Computed values

Within harmonic transition-state theory on RPBE//rev-vdW-DF2, the reaction CH2OH* → CHOH* + H* on Ni(111) is found to have a log10 of the forward rate constant in s⁻¹ (200 °C) of 10.6, a log10 of the forward rate constant in s⁻¹ (300 °C) of 11.1, a log10 of the forward rate constant in s⁻¹ (400 °C) of 11.5 and a log10 of the backward rate constant in s⁻¹ (300 °C, per site at unit coverages) of 7.4.
the gas-phase reaction Mo(CH2CHCH2)Cp(CO)2 → Mo(CH2CHCH2)(CO)2 + Cp was studied in rev-vdW-DF2//PBE0-D3(BJ) (remark: not checked against measurements; a ground state's spin is unsure), where its reaction enthalpy at 298 K equals 459.4 kJ/mol.
gaseous SnMe3(NC4H8)⁺ (doublet, cation of: trimethyl(pyrrolidino)tin) was studied in ωB97X-D3(BJ), where its Hirshfeld charge on the Sn atom equals 0.63 e, its Hirshfeld charge on each methyl ligand equals -0.03 e, its Hirshfeld charge on the pyrrolidino ligand equals 0.47 e, its Hirshfeld spin population on the Sn atom equals 0.02, its Hirshfeld spin population on each methyl ligand equals 0.01 and its Hirshfeld spin population on the pyrrolidino ligand equals 0.97.
the bimolecular gas-phase exchange WCl6 + Si2H6 → WHCl5 + SiH3SiH2Cl was studied in PBE0-D3(BJ)//ωB97X-D3(BJ) (remark: not checked against measurements), where its reaction enthalpy at 298 K equals -1.3 kJ/mol.